| Formula | Symmetry | System | Functional | E$_{vac}$ − E$_{CBM}$ [eV] |
|---|---|---|---|---|
| (010)-oriented strontium zirconate surface | Cmcm | top layer Sr$_2$O$_2$, then O, from the bulk band edges | r²SCAN | 0.31 |
| (21$\bar{3}$0)-oriented Mg$_2$Sn$_3$O$_8$ surface | P6$_3$mc | top layer O, then half a plane of O and Sn$_2$O$_2$, from the bulk band edges | r²SCAN | 4.03 |
| (101)-oriented lanthanum copper oxysulfide surface | P4/nmm | top layer La, then CuO, from the bulk band edges | HSE | 0.31 |
| (001)-oriented GaAl$_3$O$_6$ surface | P$\bar{1}$ | top layer Al$_2$O$_4$, then GaAl, from the bulk band edges | HSE | 2.04 |